First-principles data

At the r2SCAN on r2SCAN+rVV10 geometries level, an O atom (in C5H2F6O2; bonded to H and C; donating an H bond to O) of reacted hexafluoroacetylacetone (enol) (turned into C6H5F6O2 (with CH3 from the slab, on Si)) on SiO2 (amorphous, Si-CH3 coverage 4.1 nm⁻²) (coverage = 0.69/nm2) (remark: one small patch, and a learned potential made the glass; other products may be lower) shows a ground-state partial charge on O from Bader analysis of -1.18 e, a net Bader charge of the core-ionized oxygen atom, core-hole charge included of -0.74 e and a Bader electrons gained by the adsorbate upon core-hole creation (overestimates the charge transfer) of 0.14.